## Ta4SeTe, sheet, +2.25% uniaxial strain in its plane, at right angles to a shortest lattice vector, other dimensions held
DFT (PBE) results
remark: doubtful
work function φ: 3.84 eV

## Ge2Si (No. 156)
DFT (PBE) results
shear modulus (VRH average): 52.37 GPa
polycrystalline Young's modulus (Hill): 125.8 GPa
c11: 147.1 GPa
c12: 36.46 GPa
c13: 27.10 GPa

## SnGeO4 (Cmmm), -1.5% uniaxial strain along [010]
r2SCAN meta-GGA results
strain energy: 3.724 meV per atom
σ_uniaxial (tensile > 0): -7.048 GPa

## tin molybdenum sulfide SnMoS4 (No. 187)
HSE06@PBE results
computed band-gap energy: 0.47 eV

## scandium indium gallium oxide ScInGa2O6 (No. 164), -3% biaxial strain in the (10-10) plane
DFT (PBE) results
computed Eg^dir: 2.602 eV

## iron selenide FeSe (No. 166)
DFT (PBE) results
density of states within about 0.4 eV of the Fermi energy: 0.750 states/eV per atom
largest atomic spin magnetic moment: 2.744 μ_B

## SiSn (C2/m)
PET-OMat-S (machine-learned potential) results
cell volume per atom: 27.6 Å^3/atom

## Co4SiSb2 (No. 140)
DFT (PBE) results
largest atomic spin magnetic moment: 0.420 μ_B

## alpha-quartz SiO2, +1% biaxial strain in the (0001) plane
Vashishta (force field) results
strain energy: 0.584 meV per atom
mean biaxial stress (tension positive): 0.731 GPa

## CsAlH4 (I-4m2)
PET-MAD-S 1.6 (machine-learned potential) results
formation energy: -0.23 eV atom⁻¹
measured: CsAlH4 (phase not stated): formation enthalpy = -165 kJ/mol (298 K)

## indium gallium antimonide InGaSb2 (No. 156), at 1.5 GPa
r2SCAN+D3(BJ) results
cell volume per atom: 30.4 Å^3/atom

## Fe12Pt3Pd intermetallic (No. 139), +2% uniaxial strain along [001]
r2SCAN meta-GGA results
density of states within about 0.4 eV of the Fermi energy: 0.817 states/eV per atom
spin polarization near EF: -69.81 %
largest atomic spin magnetic moment: 3.059 μ_B

## scandium aluminum antimonide ScAlSb2 (No. 156), at 4 GPa
DFT (PBE) results
cell volume per atom: 30.6 Å^3/atom

## α-SnO, -3.6% biaxial strain in the (001) plane
PBE+D3(BJ) results
unit-cell parameter a: 3.699 Å
cell parameter along the c axis: 4.837 Å
density ρ: 6.758 g/cm^3
mean distance to the closest neighbouring atom: 2.210 Å
shortest bond length from O to its first coordination sphere: 2.210 Å
maximum first-shell O–neighbour separation r_max: 2.210 Å
measured: unstrained SnO (litharge type (B10), P4/nmm): a = 3.796 Å; unstrained SnO (romarchite, P4/nmm): density = 6.398 g/cm³ (X-ray density)

## MnFe2CoNi8 intermetallic (No. 12), +2% uniaxial strain along [100]
MEAM (force field) results
cell volume per atom: 11.4 Å^3/atom

## Co3Pd3GeSi2 (No. 174), no spin
r2SCAN meta-GGA results
remark: doubtful: it includes the strain energy of another functional's geometry
total energy with respect to the ferromagnetically initialised solution: 218.2 meV per Co atom

## scandium tantalum oxide ScTaO4 (No. 13), at 10 GPa
PET-OMAD-S (machine-learned potential) results
relative enthalpy ΔH vs. the P-4m2 polymorph: -42.90 meV per atom

## AlNbO4 (P-4m2), on the lattice of ScNbO4
DFT (PBEsol) results
mean distance to the closest neighbouring atom: 1.934 Å
mean distance between the aluminum site and the 4 closest atoms: 1.940 Å

## In2GaAlP4 (P3m1)
PET-OMat-S (machine-learned potential) results
cell volume per atom: 23.6 Å^3/atom

## Co3Cu3Sn2 intermetallic (No. 25), +1.2% uniaxial strain along [100]
DFT (PBE) results
magnetization M: 0.33 Bohr magnetons per atom

## KF (Fm-3m), +1% uniaxial strain along [001]
DFT (PBEsol) results
ε(0): 6.2
measured: unstrained KF (NaCl structure, Fm-3m): static permittivity = 5.58 (350 K)

## tungsten molybdenum telluride WMoTe4 (No. 187)
rev-vdW-DF2 results
c33: 46.53 GPa
c44: 20.77 GPa
Poisson's ratio (Voigt–Reuss–Hill average): 0.185

## hafnium zirconium oxide Hf3ZrO8 (No. 111), -2.4% biaxial strain in the (001) plane
PET-MAD-S 1.6+D3(BJ) (machine-learned potential) results
strain energy: 25.03 meV per atom
mean biaxial stress (tension positive): -15.61 GPa

## niobium aluminum nitride Nb4AlN5 (No. 12), -3% biaxial strain in the (100) plane, other dimensions held
r2SCAN meta-GGA results
mean distance to the closest neighbouring atom: 2.051 Å
shortest bond length from Al to its first coordination sphere: 1.935 Å
maximum first-shell Al–neighbour separation r_max: 2.022 Å